Calculated properties

At the PBEsol level, Al substituting for Si in KEuSiS4 (space group P21/m) (1 in 4) shows an average DOS within approximately ±0.4 eV of the Fermi level of 1.238 states/eV per atom, a spin polarisation of the electronic states near the Fermi level of 96.44 % and a maximum atom-resolved spin moment of 6.562 μB.

At the r2SCAN+SOC level, Cd substituting for W in W2C (space group P-31m) (1 in 18) shows an average DOS within approximately ±0.4 eV of the Fermi level of 0.459 states/eV per atom.

According to HSE06, Cs4F3Br (space group Pmmm) (remark: doubtful) has a harmonic mean of the directional hole effective masses of 1.089 mₑ.

At the PET-OMAD-S (machine-learned potential) level, Mg4TiPt5 (space group P4/mmm) shows a B_0 of 132 GPa.

According to r2SCAN, V substituting for Ta in TaIrSi (space group Pnma) (1 in 8) has an a-axis length of 6.378 Å, a cell parameter along the b axis of 3.775 Å, a unit cell dimension c of 7.255 Å, a ⟨d⟩ from the doped site to its 15 NNs of 2.926 Å and a relative change in mean atomic volume of -0.782 %.

At the LDA level, the Y-Rh-Cu compound Y6Rh5Cu (space group Cmmm) (remark: doubtful: it includes the strain energy of another functional's geometry) shows a formation energy per atom of -0.7 eV atom⁻¹.

At the r2SCAN+SOC level, a neutral Ti-on-Zr antisite defect (Ti_{Zr}) (site 1 of 2) in zirconium titanium carbide Zr4TiC5 (space group R-3m) (30 atoms/cell) shows an average DOS within approximately ±0.4 eV of the Fermi level of 0.145 states/eV per atom.

At the r2SCAN+rVV10 level, Mg3Sn5O8 (space group P4mm) shows a calculated energy gap of 1.3 eV.

At the HSE06 level, Cs2LiSb (space group Cmcm) shows an a-axis length of 11.72 Å, a cell parameter along the b axis of 8.854 Å, a unit cell dimension c of 6.785 Å, a theoretical density of 3.722 g/cm3, an avg. NN distance r_NN of 3.296 Å and a minimum nearest-neighbour distance of 2.686 Å.

According to r2SCAN+D3(BJ)-ATM, a (10-10)-oriented surface of Ba-Rh-In compound BaRh2In (space group P63/mmc) (thickness t = 4.0 Å) has a workfunction of 2.7 eV.

According to LDA, Ga2Al2SbP3 (space group Pm) has a formation energy per atom of -0.4 eV atom⁻¹.

At the PBEsol level, SrLaGa2 (space group P21/m) shows a θ_D^el of 216.3 K.

At the r2SCAN+rVV10 level, a (110)-oriented surface of Fe-Ni compound FeNi5 (space group P4/mmm) (thickness t = 6.9 Å) shows a workfunction of 4.9 eV.

According to LDA, a (001)-oriented surface of scandium titanium niobium germanide Sc2TiNbGe2 (space group P-4m2) (thickness t = 22.0 Å) (remark: doubtful: it includes the strain energy of another functional's geometry) has a surface energy γ of 1.1 J/m^2.

According to PBEsol, O-site N (N_{O}) in FrSbO3 (space group R-3) (sublattice concentration 1/18) has a total magnetic moment per cell of 1 μB and a maximum atom-resolved spin moment of 0.730 μB.

At the PBEsol level, a (010)-oriented surface of titanium vanadium oxide TiVO4 (space group P21/m) (thickness t = 5.5 Å) shows a maximum atom-resolved spin moment of 0.769 μB.

According to r2SCAN, a neutral Cu vacancy (next to 10 Cu and 2 Mg) in MgCu5 (space group R32) (24-atom cell) has an average DOS within approximately ±0.4 eV of the Fermi level of 0.318 states/eV per atom.

At the HSE06 level, Al-site Zn (Zn_{Al}) (5-fold site) in La-Co-Al compound LaCoAl6 (space group P4/mmm) (sublattice concentration 1/24) shows an average DOS within approximately ±0.4 eV of the Fermi level of 0.293 states/eV per atom.

According to r2SCAN, a neutral Co-on-In antisite (8-fold site) in CoAuIn3 (space group P3m1) (30-atom cell) (remark: doubtful) has an average displacement of first-nearest-neighbor atoms away from the defect site of -0.110 Å and a largest atomic shift in the host crystal of 0.185 Å.

According to PBEsol, Ag2Cd2Ga2TeSe5 (space group P1) has a formation energy per atom of -0.4 eV atom⁻¹.

At the rev-vdW-DF2 level, a neutral W monovacancy (V_{W}) (site 2 of 2) in Ta-W-Mo compound Ta4W3Mo (space group Pmmm) (32 atoms/cell) (remark: doubtful: the average over energy may be far from the value at the Fermi level itself, and can even change the other way) shows an average DOS within approximately ±0.4 eV of the Fermi level of 0.847 states/eV per atom.

At the PBEsol level, the chromium tantalum carbide CrTaC2 (space group P4/mmm) (remark: without LO-TO splitting) shows a top zone-centre optical mode of 674 cm^-1.

At the HSE06+D3(BJ) level, Te-site P (P_{Te}) (site 3 of 3) in SnPt3S5Te3 (space group P1) (sublattice concentration 1/6) shows an average DOS within approximately ±0.4 eV of the Fermi level of 0.170 states/eV per atom.

At the r2SCAN level, a (100)-oriented surface of Zr-In-Al compound ZrInAl2 (space group I-4m2) (thickness t = 8.0 Å) shows a workfunction of 4.2 eV.